Computed values

Calculations on Ca2FeP2Ru3Si2 (Ima2, No. 46) with r2SCAN meta-GGA yield a density of 5.807 g/cm³, a mean distance to the nearest neighbour of 2.447 Å, a lattice constant a of 5.751 Å, a lattice constant b of 11.46 Å and a lattice constant c of 9.668 Å.
Calculations on tin arsenide (C2/m, No. 12) with r²SCAN+rVV10 yield a density of 5.756 g/cm³, a mean distance to the nearest neighbour of 2.651 Å, a lattice constant a of 16.51 Å, a lattice constant b of 4.071 Å, a lattice constant c of 10.08 Å and a β of the conventional cell of 98.20 °.
With r2SCAN meta-GGA, we obtain for Pt3Ti (Pmmn, No. 59) a density of 17.35 g/cm³, a mean distance to the nearest neighbour of 2.739 Å, a lattice constant a of 4.449 Å, a lattice constant b of 5.574 Å, a lattice constant c of 4.889 Å and a mean distance from the Pt site to its 12 nearest neighbours of 2.778 Å.
Calculations on Ba2PbTiO6 (Fm-3m) (+3% biaxial strain in the (001) plane) with DFT (PBEsol) yield a density of 7.139 g/cm³, a mean distance to the nearest neighbour of 2.181 Å, a shortest distance from O to its first shell of neighbours of 1.925 Å, a longest distance from O to its first shell of neighbours of 2.228 Å and a strain normal to the (001) plane of -1.761 %.
Calculations on Au2Ti3V (Cm, No. 8) with DFT (PBEsol) yield a density of 10.27 g/cm³, a mean distance to the nearest neighbour of 2.749 Å, a lattice constant a of 12.45 Å, a lattice constant b of 2.799 Å, a lattice constant c of 5.601 Å and a β of the conventional cell of 102.7 °.
Calculations on AlTe2 (P-1, No. 2) with r²SCAN+D3(BJ) yield a density of 4.722 g/cm³, a mean distance to the nearest neighbour of 2.589 Å, a lattice constant a of 4.160 Å, a lattice constant b of 5.866 Å, a lattice constant c of 8.389 Å and a mean distance from the Te site to its first shell of neighbours of 2.676 Å.
With r2SCAN meta-GGA, we obtain for CaOSnSr2 (P4/mmm, No. 123) a density of 4.510 g/cm³, a mean distance to the nearest neighbour of 2.718 Å, a lattice constant a of 5.115 Å, a lattice constant c of 4.925 Å and a mean distance from the Ca site to its 2 nearest neighbours of 2.463 Å.
Calculations on Hf2Ti4AuSb (Pm) with r2SCAN meta-GGA yield a density of 9.839 g/cm³, a mean distance to the nearest neighbour of 2.657 Å, a lattice constant a of 5.267 Å, a lattice constant b of 5.250 Å, a lattice constant c of 5.293 Å and a β of the conventional cell of 90.10 °.
Calculations on Pb2S7Zn5 (R3m, No. 160) with r2SCAN meta-GGA yield a density of 4.994 g/cm³, a mean distance to the nearest neighbour of 2.425 Å, a lattice constant a of 3.872 Å, a lattice constant c of 74.18 Å and a mean distance from the Pb site to its 4 nearest neighbours of 2.819 Å.
Calculations on Hg3PbSeTe3 (Pmm2, No. 25) with HSE06 hybrid DFT yield a density of 7.197 g/cm³, a mean distance to the nearest neighbour of 2.809 Å, a lattice constant a of 4.699 Å, a lattice constant b of 9.300 Å, a lattice constant c of 6.709 Å and a mean distance from the Hg site to its 4 nearest neighbours of 2.830 Å.
Calculations on RbScS2 (P63/mmc) with r2SCAN meta-GGA yield a density of 3.314 g/cm³, a mean distance to the nearest neighbour of 2.786 Å, a lattice constant a of 3.851 Å, a lattice constant c of 15.18 Å and a mean distance from the Rb site to its 6 nearest neighbours of 3.271 Å.
Calculations on TaNi6Si (P4/mmm) with DFT (PBEsol) yield a density of 10.44 g/cm³, a mean distance to the nearest neighbour of 2.471 Å, a lattice constant a of 3.567 Å, a lattice constant c of 7.013 Å and a mean distance from the Ta site to its 12 nearest neighbours of 2.540 Å.
With r2SCAN meta-GGA, we obtain for Hf2Ni2Si6TaW (Cm, No. 8) a density of 9.333 g/cm³, a mean distance to the nearest neighbour of 2.495 Å, a lattice constant a of 7.356 Å, a lattice constant b of 7.283 Å, a lattice constant c of 6.942 Å and a β of the conventional cell of 105.4 °.
Calculations on Pb2Pt2Zn (P-3m1, No. 164) with DFT (PBEsol) yield a density of 13.51 g/cm³, a mean distance to the nearest neighbour of 2.700 Å, a lattice constant a of 4.303 Å, a lattice constant c of 6.669 Å and a mean distance from the Pb site to its 11 nearest neighbours of 3.209 Å.
With r2SCAN meta-GGA, we obtain for In3MnSr (Pm-3m, No. 221) a density of 5.936 g/cm³, a mean distance to the nearest neighbour of 2.786 Å, a lattice constant a of 5.145 Å and a mean distance from the In site to its 2 nearest neighbours of 2.573 Å.
With DFT (PBEsol), we obtain for silver dithionate (P21/m, No. 11) a density of 5.067 g/cm³, a mean distance to the nearest neighbour of 1.704 Å, a lattice constant b of 6.600 Å, a lattice constant c of 6.518 Å, a β of the conventional cell of 93.40 ° and a mean distance from the S site to its first shell of neighbours of 1.731 Å.